Simulation summary

Within r2SCAN, Sc5GeS5 (space group C2/m) is found to have a net magnetic moment μ of 0.00 Bohr magnetons per atom.

Within r2SCAN, Ni3Pt4 (space group R3) is found to have an average volume per atom of 13.6 Å3/atom.

KNaPrNbO5 (space group P4/nmm) (start: r²SCAN) was studied in G₀W₀@r²SCAN (remark: 4f levels left out), where its minimum direct gap from r²SCAN-based G₀W₀ equals 5.50 eV and its smallest vertical gap minus band gap by single-shot GW on r2SCAN orbitals equals 0.00 eV.

Within the study of adsorption in HSE06 (starting from r²SCAN's structures), a (111) slab of LaY3O6 (space group Ia-3) is found to have a HSE06 adsorption energy of OH of 1.17 eV.

PrCo4B (space group P6/mmm) was studied in r2SCAN, where its compression modulus equals 153 GPa.

TaZn3 (space group Pm-3m) was studied in r2SCAN, where its density equals 10.66 g/cc, its energy relative to competing phases equals 14 meV atom⁻¹, its cohesive energy of the solid equals 3.20 eV per atom and its D(EF) equals 0.29 per eV per atom.

LiBiSn3Te5 (space group R3m) was studied in r²SCAN+rVV10, where its average volume per atom equals 31.2 Å3/atom.

Within r2SCAN, LaNbN2 (space group R-3m) is found to have a compression modulus of 212 GPa.